Calculated properties

molybdenum trioxide-II, 2D sheet, 2 layers; rev-vdW-DF2; electron affinity: 6.99 eV; vs experiment: MoO3 (Pnma): electron affinity = 6.4 eV
RhNiAs [P4/nmm], neutral As vacancy, 24-atom cell; DFT-r2SCAN (remark: doubtful); electronic DOS in a window of about ±0.4 eV centered on the Fermi energy: 0.630 states/eV per atom
Y3Sc2InN6 [Cm, #8]; PET-OMAD-S+D3(BJ) (machine-learned potential); average volume per atom: 12.7 Å^3/atom
Al3As2Sb [P3m1], (11-20) surface, 4.1 Å film; DFT-PBEsol; E_vac − E_VBM: 5.48 eV